Calculated properties

compound & space group & case & functional & remark & spin density integrated over the atom's Voronoi cell [electrons] \\
\hline
alpha-aluminium oxide & R-3c & hafnium–hafnium defect pair (Hf_Al–Hf_Al), charge +1, spin 1/2, about D3 symmetry, nucleus: O with 3 Al at 1.85 to 2.00 Å and 1 Hf at 2.01 Å, 2.01 Å from the atom with the most spin, mean of 6 alike & r2SCAN on HSE06 geometries & - & 0.018 \\
diamond cubic elemental silicon & - & platinum–selenium defect pair (Pt_Si–Se_Si), charge 0, spin 1, about C3v symmetry, nucleus: Si with 3 Si at 2.34 to 2.36 Å and 1 Se at 2.42 Å, 3.92 Å from the atom with the most spin, mean of 3 alike & r2SCAN on HSE06 geometries & the ground state is unsure; sensitive to the k-mesh & 0.018 \\